LiMgCdAlS$_4$ (Pc, monoclinic) by r2SCAN+rVV10 => net spin moment 0.00 μB/atom
Th8Tc15Si16 (P-4m2), no spin by DFT-r2SCAN => calculated band gap E$_g$ 0.00 eV
Cs$_2$Ba$_2$TiNb$_2$O$_{10}$ (Amm2, orthorhombic) by DFT-r2SCAN => bulk modulus 57 GPa
NaInTe (Pnma, orthorhombic) by DFT-r2SCAN => crystallographic density D$_x$ 4.64 g/cm3, decomposition energy (negative if stable) 110 meV per atom, cohesive energy 2.54 eV per atom
V$_2$W$_3$O$_{14}$ (Pmmn, orthorhombic) by r2SCAN+D4 => net spin moment 0.00 μB/atom
MgCd2O3 (Cmc21) by derived from HSE06, and from the study of doping limits (r2SCAN, against HSE06's band edges) => energy difference between the n-type and p-type doping limits 3.69 eV
Ti13W2O32 (C2) by r2SCAN+rVV10 => net spin moment 0.00 μB/atom
Ti9Be4C9 (R-3m) by DFT-r2SCAN => volume per atom 9.3 Å^3/atom
Na$_4$CaSc(PO$_4$)$_3$ (R3c, rhombohedral) by DFT-r2SCAN => calculated band gap E$_g$ 4.98 eV
ZrTiSe$_4$ (P2/m, monoclinic), start: HSE06 by GW (G₀W₀@HSE06) => calculated band gap E$_g$ 0.69 eV
BiAs$_3$O$_6$ (P2$_1$2$_1$2, orthorhombic) by a learned potential, on slabs that it relaxed and DFT didn't => weighted surface energy ⟨γ⟩ from the Wulff construction (slabs optimised with an ML potential, not with DFT) 0.26 J m⁻², Wulff area fraction of the main facet family from slabs relaxed with a machine-learning potential but not with DFT 52 %, flatness of the Wulff construction from slabs optimized with a machine-learned interatomic potential and not with DFT 1.21, elongation of the equilibrium crystal shape from slabs relaxed with a machine-learned potential rather than DFT 2.2, Wulff shape sphericity (MLIP-relaxed slabs, no DFT relaxation) 0.81
LuRu$_2$Si$_2$ (I4/mmm, tetragonal) by r2SCAN, from the Fermi surface => directionally averaged Drude plasma energy 4.72 eV
hexagonal barium aluminum oxide (P6$_3$, hexagonal) by DFT-r2SCAN => bulk modulus 92 GPa
thenardite-type cadmium orthosilicate, H$_\text{i}$ defect by the study of a defect (r2SCAN, against HSE06's band edges) => defect formation energy at mid-gap under the most favorable growth conditions -0.05 eV
CuAl$_3$PN$_5$ (P$\bar{4}$2$_1$m, tetragonal) by DFT-r2SCAN => net spin moment 0.00 μB/atom
CuTcO$_4$ (C2/m, monoclinic) by DFT-r2SCAN => crystallographic density D$_x$ 4.67 g/cm3, decomposition energy (negative if stable) 24 meV per atom, cohesive energy 4.85 eV per atom
Li3Ga4AsTe6 (R3) by DFT-r2SCAN => formation energy per atom -0.68 eV per atom
Rb$_3$Sc$_8$S$_{12}$ (P$\bar{3}$m1, trigonal) by r2SCAN+rVV10 => formation energy per atom -2.11 eV per atom
Mn$_{15}$Co$_{21}$Zn$_2$ (P$\bar{1}$, triclinic), H$_\text{i}$ defect by DFT-r2SCAN => interstitial hydrogen binding energy 0.09 eV, volume change on inserting one H atom 2.5 Å3, total magnetic moment of the cell with one extra H atom relative to the pristine cell -0.42 μB, net magnetic moment reduction caused by one added H atom 0.42 μB
Sn3NbOF11 (P1) by DFT-r2SCAN => crystallographic density D$_x$ 4.34 g/cm3, decomposition energy (negative if stable) 30 meV per atom, cohesive energy 4.55 eV per atom
LaNiB (P4/nmm, tetragonal), H$_\text{i}$ defect by DFT-r2SCAN (remark: in a cell of 24 atoms) => interstitial hydrogen binding energy 0.69 eV, volume change on inserting one H atom -2.6 Å3
NaLi$_{11}$Cu$_6$Sn$_6$ (P3m1, trigonal) by r2SCAN+rVV10 => crystallographic density D$_x$ 5.29 g/cm3, cohesive energy 2.98 eV per atom, electronic density of states at the Fermi level N(E$_F$) 0.267 per eV per atom
YAl$_3$S$_6$ (P$\bar{3}$1c, trigonal) by r2SCAN+U ΔSCF, scaled to measurement => est. first 4f-to-5d transition energy of Ce(III) in absorption 2.93 eV
NbV$_9$O$_{10}$ (I4$_1$/a, tetragonal) by r2SCAN+U => bulk modulus 189 GPa
NaTaWSi$_4$As$_2$P$_6$ (Pmma, orthorhombic) by DFT-HSE06 => calculated band gap E$_g$ 0.54 eV
LiFe$_2$InGa$_2$O$_8$ (P2/m, monoclinic) by r2SCAN+U => net spin moment 0.00 μB/atom
Na2Li2ZnTeO6 (Fddd) by DFT-r2SCAN => shear elastic modulus 43 GPa, elastic modulus (E) 107 GPa
Ti3NbIn2N2 (P3m1) by DFT-r2SCAN (remark: the magnetic order is undecided) => maximum magnetic moment on an individual atom 0.06 μB, magnetization 0.01 T, magnitude of the spin polarisation P at the Fermi energy 1 %, E(lowest non-FM order) − E(FM) 1 meV per magnetic atom
Fe$_3$Ga$_2$ (R$\bar{3}$m, rhombohedral), (0001) surface plane by DFT-r2SCAN => specific surface energy 1.36 J m⁻²
β-trilithium vanadate, (120) surface plane by DFT-r2SCAN => specific surface energy 0.56 J m⁻²
Ta$_2$VO$_6$ (P4$_2$/mnm, tetragonal) by PBE0 => calculated band gap E$_g$ 2.36 eV
NaZr$_3$O$_2$N$_2$ (R$\bar{3}$m, rhombohedral) by DFT-r2SCAN => volume per atom 12.2 Å^3/atom